Compound, Theory, Remark, Result
InAs/a-La₀.₅Ta₀.₅O₁.₇₁N₀.₁₉ interface, DFT (r2SCAN), a learned potential made the glass; this method failed its lab check, ρ (insulator) 6.932 g/cm3; high-frequency dielectric constant of the insulator 4.232
Mo₃Pd/a-HfO₂ stack, DFT (r2SCAN), a learned potential made the glass, work function of the separated electrode 4.126 eV; unrelaxed Wad 2.337 J/m^2